Computed values

## TiSi₂C₃ (space group P3m1)
PET-OMat-S (machine-learned potential) results
ΔE_f: -0.1 eV atom⁻¹

## NaCaBi (space group F-43m)
GGA-PBEsol results
ΔE_f: -0.7 eV atom⁻¹

## Cd4Bi2O (space group I4/mmm)
r²SCAN results
ΔE_f: -0.2 eV atom⁻¹

## HfBaAs₂O₈ (space group P3̄)
SCAN results
remark: doubtful: it includes the strain energy of another functional's geometry
ΔE_f: -2.5 eV atom⁻¹

## Li2GaScO4 (space group P2/m)
MACE-MPA-0 (machine-learned potential) results
ΔE_f: -2.6 eV atom⁻¹

## Ga₅PAsSb₃ (space group R3m)
SevenNet-0 (machine-learned potential) results
ΔE_f: -0.2 eV atom⁻¹

## Pt₂Ti (space group Cmcm)
AM05 results
remark: doubtful: it includes the strain energy of another functional's geometry
ΔE_f: -0.9 eV atom⁻¹

## NiRhSb (space group P4/nmm)
AM05 results
ΔE_f: -0.3 eV atom⁻¹

## TiSc₂C₂ (space group C2/c)
GGA-PBEsol results
ΔE_f: -0.6 eV atom⁻¹

## Al₂Zn₂Ca (space group P4/nmm)
r²SCAN results
ΔE_f: -0.3 eV atom⁻¹

## NbCaO₃ (space group Imma)
GGA-PBEsol results
ΔE_f: -2.9 eV atom⁻¹

## PdMoNbTa (space group F4̄3m)
WC results
ΔE_f: -0.1 eV atom⁻¹

## AgYLaSr (space group P4mm)
LDA results
ΔE_f: -0.1 eV atom⁻¹

## tetragonal scheelite BiVO4 (space group I41/a)
GGA-PBEsol results
ΔE_f: -2.0 eV atom⁻¹

## Ag8SF6 (space group R-3)
r²SCAN results
ΔE_f: -1.0 eV atom⁻¹

## Y₂Zn₃MgSi₄ (space group Fmmm)
HSE results
ΔE_f: -0.4 eV atom⁻¹

## Ti₅TaC₆ (space group P3̄m1)
GGA-PBEsol results
ΔE_f: -0.9 eV atom⁻¹

## IrLaGe (space group I4₁md)
vdW-DF-cx results
remark: doubtful: it includes the strain energy of another functional's geometry
ΔE_f: -0.8 eV atom⁻¹

## IrTiCu6 (space group P4/mmm)
HSE results
remark: doubtful: it includes the strain energy of another functional's geometry
ΔE_f: 0.1 eV atom⁻¹

## D022-Ga₃Ti
rev-vdW-DF2 results
remark: doubtful: it includes the strain energy of another functional's geometry
ΔE_f: -0.4 eV atom⁻¹

## Zn₂HgCd₃Te₆ (space group P3m1)
r2SCAN+rVV10 results
ΔE_f: -0.4 eV atom⁻¹

## GaMn₅ (space group Cmmm)
RPA@PBEsol results
remark: doubtful: it includes the strain energy of another functional's geometry
ΔE_f: -0.1 eV atom⁻¹

## LiGaO2 (space group I-42d)
SevenNet-0 (machine-learned potential) results
ΔE_f: -2.0 eV atom⁻¹

## Y₂SeO₅ (space group Aem2)
r2SCAN+D3(BJ) results
ΔE_f: -2.8 eV atom⁻¹